Computed values

## InGaZnO4 (IGZO) (P2/m, no. 10), Li on the Zn site (LiZn), Ga and Zn ordered in rows, charge +1, spin 1, about C1 symmetry, nucleus: Li with 5 O at 1.90 to 2.30 Å, part of the defect, 1.97 Å from the atom with the most spin
HSE06 hybrid DFT results
smallest-magnitude principal value of the ⁷Li hyperfine tensor: -0.26 MHz
⁷Li principal hyperfine coupling constant of intermediate magnitude: -4.08 MHz
largest-magnitude principal value of the ⁷Li hyperfine tensor: -5.17 MHz